Calculations on Y2ScPt3Si4 (P-4m2) with DFT (r2SCAN) yield a bulk modulus K of 141 GPa.
With r2SCAN+rVV10, we obtain for Na2BaBiH (P4/mmm) a mean atomic volume of 27.2 Å3/atom.
With DFT (r2SCAN), we obtain for Na2BiPuS4 (P2/m) a size of the spin moment per plutonium atom with spin-orbit interaction included of 4.54 μB.
Calculations on CaLa3Bi2 (P-4m2) with r2SCAN+rVV10 yield an elastic tensor component C11 of 76.5 GPa, an elastic tensor component C12 of 40.1 GPa, an elastic tensor component C13 of 23.4 GPa, an elastic tensor component C33 of 105 GPa, an elastic tensor component C44 of 21.5 GPa and an elastic tensor component C66 of 48.4 GPa.
With DFT (r2SCAN), we obtain for Mn3VS6 (R3) a maximum ρλ over the transport axes of 94.1 ×10⁻¹⁶ Ω m² and a current spin polarization of 100 %.
With DFT (r2SCAN), we obtain for Ba2Zn2In (Cmmm) an ε_1 at 633 nm of -8.1 and an imaginary part of the dielectric function at 633 nm of 13.
With DFT (r2SCAN), we obtain for Y3Cu2Sn4 (C2/m) a modulus of rigidity of 38.6 GPa, an elastic modulus of 99.4 GPa, a Poisson's ratio σ of 0.29, a ρ of 6.92 g/cm3, a bulk modulus B of 77.0 GPa and a universal anisotropy index A^U of 1.4.
With r2SCAN+rVV10, we obtain for CsFe4HC13O13 (Cc) a B/G ratio of 2.58, a speed of longitudinal sound waves of 2.68 km s⁻¹, a v_t of 1.35 km s⁻¹, a Debye sound velocity v_D of 1.52 km s⁻¹, a Debye temperature (Θ_D) of 183 K and a minimum phonon thermal conductivity of 0.49 W m-1 K-1.
With r2SCAN+rVV10, we obtain for InGeTe2 (R-3m) an elastic tensor component C11 of 83.8 GPa, an elastic tensor component C12 of 33.4 GPa, an elastic tensor component C13 of 41.1 GPa, an elastic tensor component C33 of 74.8 GPa, an elastic tensor component C44 of 32.5 GPa and an elastic tensor component C14 of 12.1 GPa.
With DFT (r2SCAN), we obtain for RbCa2IO6 (Pnnm) a number of 4p electrons per rubidium atom in filled states of 5.9, a mean energy of the filled rubidium 4p states measured from the valence band edge of -8.96 eV, a number of 5p electrons per iodine atom in filled states of 1.4, a mean energy of the filled iodine 5p states measured from the valence band edge of -5.60 eV, a number of 2p electrons per oxygen atom in filled states of 5.1 and a mean energy of the filled oxygen 2p states measured from the valence band edge of -1.93 eV.
With hybrid DFT (HSE06), we obtain for Tl2Ca2PuO6 (C2/m) a calculated bandgap of 2.22 eV.
With DFT (r2SCAN), we obtain for MoMnIr6 (P4/mmm) a size of the spin moment per molybdenum atom with spin-orbit interaction included of 0.19 μB, a size of the spin moment per manganese atom with spin-orbit interaction included of 3.70 μB and a total spin magnetic moment with spin-orbit coupling of 3.68 μB per formula unit.